Simulation summary

[DFT-HSE06] BePb3Te3S in R3m, at the lattice parameters of BeHg3Te3S: D(E) averaged from about 0.2 eV below to about 0.2 eV above E_F = 0.198 states/eV per atom
[AM05] MoCo4Al5 in P4/mmm: D(E) averaged from about 0.2 eV below to about 0.2 eV above E_F = 0.656 states/eV per atom
[optB88-vdW] NbPtSTe3 in P3m1: D(E) averaged from about 0.2 eV below to about 0.2 eV above E_F = 0.755 states/eV per atom
[DFT-PBEsol] palladium silicide in P-62m, +2% (10-10) biaxial strain, out-of-plane dimension fixed: D(E) averaged from about 0.2 eV below to about 0.2 eV above E_F = 0.217 states/eV per atom, energy relative to the unstrained structure = 13.79 meV per atom, mean in-plane stress σ_∥ (positive = tensile) = 7.434 GPa
[DFT (LDA)] Ba2CoOsO6 in Fm-3m: D(E) averaged from about 0.2 eV below to about 0.2 eV above E_F = 0.829 states/eV per atom, spin polarization near E_F = 21.25 %, max. atomic spin moment m_s = 2.547 μ_B
[MN15-L] Sr2Zn4Ga3Sn in P-4m2, pressure: 2 GPa: D(E) averaged from about 0.2 eV below to about 0.2 eV above E_F = 0.339 states/eV per atom
[DFT-r2SCAN] NbW2Mo4 in I4mm: D(E) averaged from about 0.2 eV below to about 0.2 eV above E_F = 0.418 states/eV per atom
[PBEsol+SOC] MgZrZn in P4/nmm, on the lattice of MgZrAg: D(E) averaged from about 0.2 eV below to about 0.2 eV above E_F = 0.704 states/eV per atom